Simulation summary

Q: What does rev-vdW-DF2 give for the decomposition of surface-bound CF3C(O)O to surface-bound CF2C(O)O and F on Ir(111) already carrying 7.8 F adatoms per nm² (1.03 nm² of surface per periodic cell) (remark: not checked against measurements)?
A: The reaction energy (each species adsorbed separately) is 0.95 eV.